First-principles data

compound  case  method  remark  result
borophosphosilicate glass (Si$_{28}$B$_6$P$_4$O$_{75}$, B:P:Si = 3:2:14)  reaction Si-O + HBr → Si-Br + H-O of one molecule with one Si-O bond, for one representative 1.61 Å Si–O bond, attacked Si coordinated by 4 O, leaving O by 2 Si, Si–O–Si angle 150°  transition-state theory on r2SCAN+rVV10  not checked against measurements; the glass is a bond-switching model; rough, as the saddle's unstable mode wasn't resolved; no tunnelling or back reaction  log10 of the pre-exponential factor in s⁻¹ at 25 °C, including the zero-point contribution 10.7; log10 of the rate constant in s⁻¹ from the pre-reaction complex at 400 °C -4.6; log₁₀ k$_{eff}$ (effective rate per bond in s⁻¹, equilibrium with 1 bar gas, 400 °C) -9.1; log10 of the pre-exponential factor in s⁻¹ at 400 °C, including the zero-point contribution 11.2; log10 of the rate constant in s⁻¹ from the pre-reaction complex at 900 °C 2.3; log₁₀ k$_{eff}$ (effective rate per bond in s⁻¹, equilibrium with 1 bar gas, 900 °C) -3.2
glassy SiO$_2$ of low density  reaction Si-O + H2 → Si-H + H-O of one molecule with one Si-O bond, for one 1.64 Å Si–O bond selected for low product energy, attacked Si coordinated by 4 O, leaving O by 2 Si, Si–O–Si angle 134°  transition-state theory on r2SCAN+rVV10  not checked against measurements; the glass is a bond-switching model; no tunnelling or back reaction  log10 of the pre-exponential factor in s⁻¹ at 25 °C, including the zero-point contribution 9.7; log10 of the rate constant in s⁻¹ from the pre-reaction complex at 400 °C -8.3; log₁₀ k$_{eff}$ (effective rate per bond in s⁻¹, equilibrium with 1 bar gas, 400 °C) -11.1; log10 of the pre-exponential factor in s⁻¹ at 400 °C, including the zero-point contribution 9.7; log10 of the rate constant in s⁻¹ from the pre-reaction complex at 900 °C -0.8; log₁₀ k$_{eff}$ (effective rate per bond in s⁻¹, equilibrium with 1 bar gas, 900 °C) -3.6
amorphous silicon nitride with excess silicon and 13 at.% incorporated H (SiN:H, simulated as Si$_{52}$N$_{56}$H$_{16}$)  reaction Si-Si + HCl → Si-Cl + H-Si of one molecule with one Si-Si bond, selected typical bond: 2.44 Å, target Si coordination: 3 N and 1 Si, leaving Si coordination: 3 N and 1 Si, angles to the bond at the leaving atom: 90°, 114°, 119°  transition-state theory on r2SCAN+rVV10  not checked against measurements; the glass is a bond-switching model; no tunnelling or back reaction  log10 of the pre-exponential factor in s⁻¹ at 900 °C, including the zero-point contribution 13.2
ZnSnO$_3$ glass  reaction Zn-O + NH3 → Zn-NH2 + H-O of one molecule with one Zn-O bond, at one 1.96 Å bond picked for a low product, with the attacked Zn bonded to 4 O, and the leaving O to 3 Zn and 1 Sn at angles of 98°, 109° and 148° to the bond  transition-state theory on r2SCAN+rVV10  not checked against measurements; a learned potential made the glass; other bonds change too; includes the molecule's move from another atom, where it may react more easily; the attacked bond doesn't fully break; no tunnelling or back reaction  log10 of the pre-exponential factor in s⁻¹ at 25 °C, including the zero-point contribution 14.4; log10 of the pre-exponential factor in s⁻¹ at 400 °C, including the zero-point contribution 13.4; log10 of the pre-exponential factor in s⁻¹ at 900 °C, including the zero-point contribution 13.1